cubic PtTi₃ [Pm-3m] by PBEsol+SOC => mean density of states in a window of roughly ±0.2 eV centred on E_F 1.477 states/eV per atom
tetragonal Co₅Si₄W [P4/mmm] by TM => mean density of states in a window of roughly ±0.2 eV centred on E_F 0.378 states/eV per atom, spin polarization near E_F 32.07 %, largest on-site spin moment 0.834 μ_B
hexagonal HfPo [P6₃/mmc] by PBEsol+SOC => mean density of states in a window of roughly ±0.2 eV centred on E_F 0.317 states/eV per atom
hexagonal AgAs₂AuEu₂ [P-6m2], +3% uniaxial deformation along [1-100] by N12 => mean density of states in a window of roughly ±0.2 eV centred on E_F 0.541 states/eV per atom, spin polarization near E_F 91.00 %, largest on-site spin moment 6.662 μ_B
Co2In3 [P-3m1] by r2SCAN => mean density of states in a window of roughly ±0.2 eV centred on E_F 0.590 states/eV per atom, spin polarization near E_F -52.64 %, largest on-site spin moment 1.187 μ_B
hexagonal Cu₆MnMo [P-6m2] by HSE06 (remark: not the ground state) => mean density of states in a window of roughly ±0.2 eV centred on E_F 0.259 states/eV per atom, spin polarization near E_F -23.28 %, largest on-site spin moment 4.446 μ_B
rhombohedral Al₄IrNi₂Pt [R-3m] by MS-PBEl => mean density of states in a window of roughly ±0.2 eV centred on E_F 0.418 states/eV per atom
In4Sb3Se [Cmmm] by WC => mean density of states in a window of roughly ±0.2 eV centred on E_F 0.519 states/eV per atom
orthorhombic BaClNPb [Pmm2], pressurized to 3 GPa by vdW-DF3-opt1 => mean density of states in a window of roughly ±0.2 eV centred on E_F 0.241 states/eV per atom, mean Fermi velocity ⟨v_F⟩ 4.428 10⁵ m/s
cubic CrMn₂ [Fd-3m], lattice fixed to that of WMn₂ by PBEsol => mean density of states in a window of roughly ±0.2 eV centred on E_F 1.647 states/eV per atom, largest on-site spin moment 0.000 μ_B
tetragonal AgCo [P4/nmm] by PBEsol+SOC => mean density of states in a window of roughly ±0.2 eV centred on E_F 0.729 states/eV per atom, largest on-site spin moment 1.665 μ_B, maximum magnitude of the site-projected orbital moment 0.069 μ_B
monoclinic CFe₂LaSi₂Y [Cm], +2.4% uniaxial deformation along [010] by r2SCAN => mean density of states in a window of roughly ±0.2 eV centred on E_F 0.440 states/eV per atom, strain energy 5.874 meV per atom, tension-positive uniaxial stress 4.660 GPa
Heusler Co₂GaMn [Fm-3m] by LDA => mean density of states in a window of roughly ±0.2 eV centred on E_F 0.573 states/eV per atom, mean Fermi velocity ⟨v_F⟩ 1.851 10⁵ m/s, spin polarization near E_F 78.01 %, largest on-site spin moment 2.698 μ_B [measured: ordered moment = 3 μB (L21, for Mn)]
trigonal Mg₃Pb₂Pd₄ [P-3m1] by HSEsol => mean density of states in a window of roughly ±0.2 eV centred on E_F 0.235 states/eV per atom
TiNb3CN3 [P3m1], -1.2% uniaxial strain along [11-20] by LDA => mean density of states in a window of roughly ±0.2 eV centred on E_F 0.428 states/eV per atom
rhombohedral Au₂Sb₂Sn [R-3m], under biaxial strain of +3% in the (0001) plane, other dimensions fixed by r2SCAN => mean density of states in a window of roughly ±0.2 eV centred on E_F 0.449 states/eV per atom, strain energy 21.48 meV per atom, average in-plane stress (σ_xx + σ_yy)/2 (tensile > 0) 4.391 GPa